{"formula": "Al2Sc", "sg": "Fd-3m", "case": "0.2 at.% excess Sc", "xc": "PBEsol + transition-state theory with r2SCAN vibrations", "remark": "the same calculation in r2SCAN missed its lab check on diffusion in compounds; a lower path may exist", "local Arrhenius slope at 300 °C, as an activation energy, of the net-transport (not tracer) diffusivity of Sc [eV]": 1.54, "lg D of Sc at 100 °C, mass-transport diffusivity rather than tracer diffusivity, D in cm² s⁻¹": -25.3, "lg D of Sc at 300 °C, mass-transport diffusivity rather than tracer diffusivity, D in cm² s⁻¹": -18.0, "lg D of Sc at 400 °C, mass-transport diffusivity rather than tracer diffusivity, D in cm² s⁻¹": -16.0}